trigonal HfZr₂S₆ [P3̄1m], two-dimensional crystal, layer count 2; HSE06+D3; calculated E_g^dir 2.414 eV